Simulation summary

r2SCAN+rVV10 on r2SCAN geometries predicts that an extra Ti atom in amorphous Si3N4 (mean over cells' lowest sites) (remark: not checked against measurements; a learned potential made the glass; the guest binds to a flaw of the glass in some cells; inside a band) has a (4+/3+) CTL above the VBM of -0.38 eV. DFT (r2SCAN) predicts that Rh on Mg's site in MgO (Fm-3m) (net spin 1 μB at charge +2 and 0 μB at charge +1) (remark: this method missed its lab check) has a (2+/1+) CTL above the VBM of 0.16 eV and a (2+/1+) CTL below the CBM of 5.54 eV. hybrid DFT (HSE06) gives OH occupying one S site in an unsupported 1T-phase HfS2 monolayer (remark: a charge is only barely stable; such values missed their lab check) a (1+/1−) CTL above the VBM of 1.99 eV, a (1+/1−) CTL below the CBM of 0.19 eV and a vacuum-aligned ε(+1/-1) of -5.06 eV. r2SCAN with HSE06 band edges gives a substitutional iron impurity at the zirconium site (FeZr) in zirconia (P42/nmc, tetragonal) (remark: less sure for a partly filled d or f shell; a charge may not be stable; the host's gap may be too narrow; this method missed its lab check) a (1+/0) CTL above the VBM of 1.44 eV, a (1+/0) CTL below the CBM of 4.27 eV, a (0/1−) CTL above the VBM of 1.52 eV, a (0/1−) CTL below the CBM of 4.18 eV, a (2−/4−) CTL above the VBM of 5.60 eV and a (2−/4−) CTL below the CBM of 0.11 eV. DD-RSH-CAM gives a substitutional vanadium impurity at the aluminum site in Al8SbAs7 (F-43m, cubic) (ordered alloy, 16e site, 3 As + 1 Sb neighbours at a mean 2.49 Å) (remark: less sure for a partly filled d or f shell; this method missed its lab check) a (0/1−) CTL above the VBM of 1.35 eV and a (0/1−) CTL below the CBM of 0.44 eV. rev-vdW-DF2 predicts that S on Se's site beside a vacancy of Se across the layer in free-standing monolayer 2H-WSe2 (remark: such values missed their lab check) has a (0/1−) CTL above the VBM of 1.50 eV, a (0/1−) CTL below the CBM of 0.10 eV and a vacuum-aligned ε(0/-1) of -3.81 eV. DFT (r2SCAN) gives an interstitial Ta solute atom in hydrogenated amorphous silicon carbonitride SiCN:H (39% H) (mean of per-cell minimum-energy sites) (remark: not checked against measurements; the glass is a bond-switching model; an electronic state is unsure) a (3+/2+) CTL above the VBM of 0.04 eV. r2SCAN+rVV10 with HSE06 band edges gives a substitutional iron impurity at the magnesium site (FeMg) in MgZnSe2 (P-4m2, tetragonal) (chemically ordered alloy) (remark: less sure for a partly filled d or f shell; a charge may not be stable; the host's gap may be too narrow; this method missed its lab check) a (0/1−) CTL above the VBM of 2.89 eV and a (0/1−) CTL below the CBM of 0.05 eV. DFT (r2SCAN) predicts that a substitutional lithium impurity at the zinc site complexed with a substitutional nitrogen impurity at the oxygen site (LiZn–NO) in IGZO (P2/m, monoclinic) (cation-ordered model, O sublattice site surrounded by 2 Ga + 2 Zn at 2.03 Å on average, spin moment 2 μB at charge +2 and 1 μB at charge +1, higher-energy local minimum at charge +2) (remark: one charge is never the lowest (negative U); one charge would lose its carrier to a band; this method missed its lab check) has a (2+/1+) CTL above the VBM of -0.06 eV and a (2+/1+) CTL below the CBM of 1.85 eV. hybrid DFT (HSE06) gives Se on O's site in wurtzite BeO (P63mc) (remark: the carriers may be the host's own; the host's gap may be too narrow) a (0/2−) CTL above the VBM of 8.76 eV and a (0/2−) CTL below the CBM of 0.81 eV. HISS gives a hafnium monovacancy (VHf) in HZO (Pc, monoclinic) (N↑ − N↓ equivalent to 0 μB at q = -2 and 1 μB at q = -3, higher-lying local minimum at q = -3) (remark: one charge is never the lowest (negative U); this method missed its lab check) a (2−/3−) CTL above the VBM of 2.65 eV and a (2−/3−) CTL below the CBM of 3.84 eV. hybrid DFT (HSE06) predicts that a substitutional zinc impurity at the aluminum site complexed with a nitrogen monovacancy (ZnAl–VN) in wurtzite aluminum nitride (total spin moment of 0 μB in the 0 charge state and 1 μB in the -1 charge state) has a (0/1−) CTL above the VBM of 4.87 eV and a (0/1−) CTL below the CBM of 0.72 eV. hybrid DFT (HSE06) gives a substitutional nickel impurity at the gallium site (NiGa) in CuAu-ordered GaAlAs2 (chemically ordered alloy) (remark: less sure for a partly filled d or f shell; a charge may not be stable; this method missed its lab check) a (1−/2−) CTL above the VBM of 1.59 eV and a (1−/2−) CTL below the CBM of 0.25 eV. G₀W₀@r2SCAN + r2SCAN relaxation energies gives a substitutional phosphorus impurity at the zinc site (PZn) in MgZn7Se8 (F-43m, cubic) (ordered alloy, 24g Wyckoff site, 4-fold Se coordination, average bond length 2.46 Å) (remark: a charge may not be stable; the host's gap may be too narrow; not converged with the cell's size; not checked against measurements) a (2+/1+) CTL above the VBM of 0.55 eV. HISS gives antisite silicon on the hafnium sublattice (SiHf) in hafnon (hafnium silicate) (total spin moment of 1 μB in the -1 charge state and 0 μB in the -2 charge state) (remark: this method missed its lab check) a (1−/2−) CTL above the VBM of 6.28 eV and a (1−/2−) CTL below the CBM of 1.93 eV. r2SCAN+rVV10 on r2SCAN geometries predicts that an extra Mg atom in amorphous Na2Si2O5 (mean over cells' lowest sites) (remark: not checked against measurements; a learned potential made the glass; a charge between them is left out, as it didn't stay on the guest) has a (2+/0) CTL above the VBM of 3.42 eV.